Simulation summary

- tetragonal In5Ba3Li2 (P4/mbm): r2SCAN heat of formation -0.49 eV per atom
- TiGe2O6 (C2/c): HSE06 heat of formation -2.17 eV per atom